DFT results

Sr6Cu3N5 (P42mc), interstitial Co by DFT-r2SCAN (remark: with one Cu atom pushed out of its site) => effective volume of one added cobalt atom 19.5 Å3
monoclinic cesium strontium chloride (Cs2Sr3Cl8) (C2/m, no. 12), interstitial Co atom by r2SCAN+rVV10 => effective volume of one added cobalt atom -237.4 Å3, change in total cell magnetisation on addition of one cobalt atom 1 Bohr magnetons